In-doped layered hexagonal Al0.83Sc0.17N (8.33% of cation sites, layers held flat), cell and ions relaxed to zero stress, single Al36Sc8In4N48 SQS cell | LDA (remark: not checked against measurements) | lattice constant a 3.376 Å | c-axis lattice parameter 4.247 Å
Al-doped wurtzite Ga0.75Sc0.25N with Al on 33.3% of cation sites, cell and ions relaxed to zero stress, single Ga20Al16Sc12N48 SQS cell | PBEsol | lattice constant a 3.249 Å | c-axis lattice parameter 5.111 Å
Y-doped wurtzite GaN with Y on 16.7% of cation sites, (0001) epitaxial film, +2% biaxial strain, alloy modeled by one Ga40Y8N48 SQS | r2SCAN+rVV10 (remark: not checked against measurements) | lattice constant a 3.350 Å | c-axis lattice parameter 5.163 Å
Zn/Si co-doped rocksalt AlN with 12.5% Zn and 12.5% Si on the cation sites, cell and ions relaxed to zero stress, single Al36Zn6Si6N48 SQS cell | LDA (remark: not checked against measurements) | lattice constant a 4.026 Å